Simulation summary

DyTiO3Cl in C2/m, 300 K
functional: r²SCAN
median phonon group velocity (heat-carrying modes, κ_max direction): 2.2 km/s
median lifetime of heat-carrying phonons along the direction of highest thermal conductivity: 5.2 ps

MgNb2O6 in C2/m, holes
functional: HSE06+SOC
maximum power factor per unit relaxation time (PF/τ) at 300 K: 26 ×10¹⁰ W/(m K² s)
maximum power factor per unit relaxation time (PF/τ) at 600 K: 43 ×10¹⁰ W/(m K² s)
maximum power factor per unit relaxation time (PF/τ) at 900 K: 47 ×10¹⁰ W/(m K² s)

full-Heusler Fe2VAl
functional: r2SCAN+SOC
remark: The undoped crystal's own electrons and holes change the coefficient by 10 μV/K or more up to 10¹⁹ per cm³ at 300 K, up to 10²⁰ at 600 K and up to 10²⁰ at 900 K, and the second set's often at heavier doping and lower temperature too. Those values, of which some even have their sign reversed, hang on the gap, and on giving electrons and holes the same relaxation time
thermopower of the undoped material at 300 K assuming DOS-proportional scattering: -201 uV/K
thermopower of the undoped material at 600 K assuming DOS-proportional scattering: -151 uV/K
thermopower of the undoped material at 900 K assuming DOS-proportional scattering: -124 uV/K

Hf7ZrO16 in P-1
functional: r²SCAN
specific isochoric heat capacity cv at T = 298 K: 0.282 J g⁻¹ K⁻¹

cubic perovskite KMnF3 in Pm-3m
functional: r2SCAN+U
net spin moment: 0.00 Bohr magnetons per atom

Y2Mo3O12 in Pba2, p-type conduction
functional: r2SCAN+SOC
remark: The holes are so heavy that they may hop rather than move in bands, which the calculation assumes
Seebeck coefficient S at T = 600 K and doping concentration 1e+18 cm⁻³: 868 uV/K
Seebeck coefficient S at T = 600 K and doping concentration 1e+19 cm⁻³: 670 uV/K
Seebeck coefficient S at T = 600 K and doping concentration 1e+20 cm⁻³: 471 uV/K
Seebeck coefficient S at T = 600 K and doping concentration 1e+21 cm⁻³: 272 uV/K

BaAgAuSiTe4 in C2, p-type conduction
functional: r2SCAN+SOC
remark: The undoped crystal's own electrons and holes change the coefficient by 10 μV/K or more up to 10¹⁸ per cm³ at 300 K, up to 10¹⁹ at 600 K and up to 10¹⁹ at 900 K, and the second set's often at heavier doping and lower temperature too. Those values hang on the gap, and on giving electrons and holes the same relaxation time. r2SCAN usually makes a gap too narrow. HSE06 gives these bands a gap of 0.44 eV
Seebeck coefficient S at T = 300 K and doping concentration 1e+18 cm⁻³: 440 uV/K
Seebeck coefficient S at T = 300 K and doping concentration 1e+19 cm⁻³: 268 uV/K
Seebeck coefficient S at T = 300 K and doping concentration 1e+20 cm⁻³: 83 uV/K

Na4Al3Si3O12I in P-43n
functional: r²SCAN
remark: signs depend on the cell's orientation
piezoelectric modulus d14: 8.0 pC/N

PrMnGeO5 in P-1
functional: r2SCAN+U
cell volume per atom: 12.6 Å3/atom

Ba2OBr2 in Ibam
functional: r2SCAN and r2SCAN+rVV10
optical dielectric constant: 3.31
ionic part of the relative permittivity: 5.33
optical refractive index: 1.82
birefringence: 0.026
reflectivity below the band gap: 0.084
electronic dipole polarizability: 16.1 Å³ per formula unit

AgZrSi2O7 in C2, at 300 K
functional: r²SCAN
cutoff frequency for 50% of the phonon heat transport: 81 cm⁻¹
cutoff frequency for 90% of the phonon heat transport: 291 cm⁻¹

K2Al2Si3O10 in Fdd2
functional: r²SCAN
ωLO,max: 1141 cm⁻¹